Calculated properties

Hf6FeIn2 [P-62m] | r²SCAN-L | density of states within about 0.4 eV of the Fermi level 1.023 states/eV per atom
BaHfP2 [R-3m], (11-20) surface, 7.8 Å film | r2SCAN | electron affinity 2.85 eV
Mg3AuZn8 [R3m] | r²SCAN+SOC | density of states within about 0.4 eV of the Fermi level 0.234 states/eV per atom
Cs2Na4CuAgO4 [Cmmm] | PBEsol+U (remark: doubtful) | hole mass (harmonic mean over directions) 2.467 m_e
RhCo2Ni2Al5 (101) [P4/mmm], d_slab = 5.6 Å | PBEsol+SOC | work function 4.18 eV
AuSn (100) [Pnma], d_slab = 17.3 Å | r2SCAN (remark: doubtful) | surface energy 0.72 J/m²
Mo2NiAl9 [P1] | HSE06 | density of states within about 0.4 eV of the Fermi level 0.364 states/eV per atom
Al4GaSb3Se3 [Pmm2] | PBEsol (remark: doubtful) | mean electron effective mass 0.16 electron masses
LaAgO (100) [P4/nmm], d_slab = 6.0 Å | HISS+SOC | computed band gap 0.18 eV
C16 Al2Cu, Ta_Cu, doped with 12.5% tantalum | PBEsol | density of states within about 0.4 eV of the Fermi level 0.382 states/eV per atom
Ba3Pd4Au4 [I-42m], neutral N interstitial, 33-atom cell | rev-vdW-DF2 (remark: doubtful: the average over energy may be far from the value at the Fermi level itself, and can even change the other way) | density of states within about 0.4 eV of the Fermi level 0.281 states/eV per atom
ZrP2O6F2, Cl_F in a sheet, substituted fraction x = 1/6 | r²SCAN+SOC (remark: doubtful) | electron affinity 3.22 eV